Calculated properties

formula	system	method	remark	Zr 3d5/2 core-electron binding energy (CEBE) from the adsorbate-free substrate's vacuum level on a scale anchored to one measured line [eV]
hydroxylated m-ZrO₂(1̄11) at a bridging OH coverage of 4.5 nm⁻²	surface Zr atom (bonded to 7 O; 1.5 Å below the adsorbate-free surface's top heavy atom) beside reacted benzotriazole (split into C6H4N3 (on Zr) and H (on O)), coverage 0.75 per nm²	HSE06 ΔSCF on r2SCAN+rVV10 geometries	its lab check passed, but had no case like this; its calibration, in a metal, may not carry over; other products may be lower; less sure for a transition metal in a compound	185.88